Within HSE06, tetragonal AuCuIn2S4 (I-4, tetragonal) is found to have a V/N of 23 Å³/atom.